| crystal | space group | theory | calculated band gap E_g [eV] |
|---|---|---|---|
| Cd₂Hg₂Se₅Zn | Cm, no. 8 | r2SCAN+SOC | 0.28 |